DFT results

[HSE06] Zn3Pd2Ti (space group P4mm): electronic density of states near the Fermi level (within about 0.2 eV) = 0.336 states/eV per atom, spin polarization around the Fermi energy = 5.26 %, largest local spin magnetic moment μ_spin = 0.637 μ_B
[r2SCAN] Y2Pd2Ga (space group P4/mbm): mean atomic volume = 21.0 Å³ per atom
[PBEsol] TiLiP2O7 (space group P2_1), neutral missing Ti atom (v_Ti), 44-atom simulation cell: net spin magnetic moment per cell = 0.000 μ_B, largest local spin magnetic moment μ_spin = 0.000 μ_B
[optPBE-vdW] VAgSrTe3 (space group P2_1/m) (remark: doubtful: it includes the strain energy of another functional's geometry): ΔHf = -0.66 eV atom⁻¹
[r2SCAN+D3(BJ)] Zr2Hf3S5Se5 (space group Cm), two-dimensional structure, layer count 2: directionally averaged hole effective mass (harmonic mean) = 0.224 mₑ
[MACE-MPA-0 (machine-learned potential)] WMo2AlN4 (space group P3m1): K0 = 216 GPa
[HISS] Fe3Co3PdNi9 (space group Pm), neutral Co vacancy (next to 1 Co, 2 Fe, 7 Ni and 2 Pd), 32-atom cell: electronic density of states near the Fermi level (within about 0.4 eV) = 0.216 states/eV per atom, spin polarization around the Fermi energy = -9.58 %, net spin magnetic moment per cell = 45.06 μ_B, largest local spin magnetic moment μ_spin = 3.386 μ_B
[HSE06] Cr2Tl4F2I3Cl3 (space group C2): net spin moment = 0.57 μB per atom
[r2SCAN] CuPdMgO4 (space group Imma): lattice parameter a = 5.752 angstrom, unit-cell edge length b = 5.963 angstrom, unit cell dimension c = 9.011 angstrom
[r2SCAN+D3(BJ)+SOC] RuTaTi4 (space group C2/m), Hf substitutional on Ti (Hf_Ti) (next to 1 Ru), on 1 of 24 sublattice sites: electronic density of states near the Fermi level (within about 0.4 eV) = 1.067 states/eV per atom
[LDA] LaIn, (110) film, about 14 Å thick, with Cd for the outermost In: electronic density of states near the Fermi level (within about 0.2 eV) = 1.067 states/eV per atom
[r2SCAN] SnZn2SiN4 (space group I-4), neutral Zn antisite on the Si site (Zn_Si), 40-atom simulation cell: average nearest-neighbor outward relaxation at the defect site = 0.214 angstrom, largest host-atom relaxation distance = 0.216 angstrom
[HSE06] Al5TaTi4(110) (space group P4/mmm), thickness t = 5.9 Å: calculated E_gap = 0.00 eV
[r2SCAN] In2Ca4O (space group I4_1/amd): lattice parameter a = 4.919 angstrom, unit cell dimension c = 27.62 angstrom
[r2SCAN] HfTi2NbN4 (space group P4mm): electronic density of states near the Fermi level (within about 0.4 eV) = 0.393 states/eV per atom
[r2SCAN] Cd3Se2Te (space group Fdd2), P substituting for Se (site 2 of 3), 1 in 8: lattice parameter a = 8.849 angstrom, unit-cell edge length b = 26.68 angstrom, unit cell dimension c = 12.39 angstrom, average of the 4 shortest interatomic distances from the doping site = 2.509 angstrom, relative change in volume per atom = -1.188 %